Within r2SCAN+rVV10, the band of the antisymmetric deformation of CH3 bonded to Al (6 modes per cell) at the reacting site after the step O-SiMe3* + [AlMe2(OiPr)]2 → O-Al2Me3(OiPr)2* + SiMe4 (earlier: SiMe3(NMe2) binds at O-H and loses NMe2 as HNMe2) on α-cristobalite SiO₂(101) with a single-silanol density of 4.9 nm⁻² (1.6 nm² cell) (remark: such values missed their lab check in r2SCAN+rVV10; the product may have lower forms) is found to have an intensity-weighted average harmonic wavenumber of 1449 cm⁻¹ and a harmonic wavenumber ν̃ of the deuterated analogue (D instead of H) of 1046 cm⁻¹.